DFT results

a free-standing (110) film of 4 cation layers cut from polar orthorhombic (Pca21) HfO2, polar axis c, bare by HSE06 on r2SCAN+rVV10 geometries (remark: this method missed its lab check; the k-mesh can miss a band edge) -> bulk-referenced ionization potential (average of the two surfaces) 6.94 eV
m-Hf0.5Zr0.5O2 (111) slab in vacuum (P21/c, 8 cation layers), alternating Hf and Zr planes, bare surfaces by one-shot HSE06 on r2SCAN+rVV10 orbitals and geometries (remark: this method missed its lab check; the k-mesh can miss a band edge) -> bulk-referenced ionization potential (average of the two surfaces) 8.04 eV
m-ZrO2 (010) slab in vacuum (P21/c, 6 cation layers), 2 HCl adsorbed on each surface per 27 Å² cell by r2SCAN+rVV10 (remark: the same calculation in HSE06 missed its lab check; sensitive to the arrangement of H; the k-mesh can miss a band edge) -> bulk-referenced ionization potential (average of the two surfaces) 8.53 eV
isolated GaN(11-20) slab of 8 cation planes built from the P6_3mc wurtzite phase, clean surface by r2SCAN+rVV10 (remark: not checked against measurements; the k-mesh can miss a band edge) -> average ionization potential of the two surfaces 6.10 eV, electron affinity referenced to the mean vacuum level of the two surfaces 3.95 eV, calculated electronic band gap (counting any surface states) 2.1 eV
free-standing SnO2(110) thin film (rutile, P42/mnm, 4 cation layers), pristine surfaces, ε_biaxial = -2% by one-shot HSE06 on r2SCAN+rVV10 orbitals and geometries (remark: not checked against measurements; the k-mesh can miss a band edge) -> average ionization potential of the two surfaces 8.91 eV